r²SCAN run on tetragonal AlCu2Ta [P4mm] finished: length of lattice vector a = 2.842 Å, length of lattice vector c = 6.853 Å, crystal density = 10.05 g cm⁻³, nearest-neighbor distance averaged over all atoms = 2.557 Å
HSE run on tetragonal Zn2CdSTe2 [I-4m2] finished: length of lattice vector a = 4.268 Å, length of lattice vector c = 18.19 Å, crystal density = 5.316 g cm⁻³, nearest-neighbor distance averaged over all atoms = 2.568 Å, average distance from Cd to its 4 nearest neighbors = 2.793 Å
HSE run on monoclinic GaSn2CuO4 [C2/m], [001] axis strained uniaxially by +1% finished: length of lattice vector a = 11.88 Å, b = 3.234 Å, length of lattice vector c = 6.206 Å, crystal density = 6.221 g cm⁻³, nearest-neighbor distance averaged over all atoms = 1.960 Å, smallest first-neighbour distance of gallium = 1.916 Å
r²SCAN run on Ba5Ta4O15 [P-3m1] finished: length of lattice vector a = 5.799 Å, length of lattice vector c = 11.85 Å, crystal density = 7.941 g cm⁻³, nearest-neighbor distance averaged over all atoms = 2.095 Å, smallest first-neighbour distance of barium = 2.682 Å, first-shell Ba bond distance (max.) = 3.012 Å [experimental value: a = 5.79, c = 11.75 Å (Ba5Ta4O15 type)]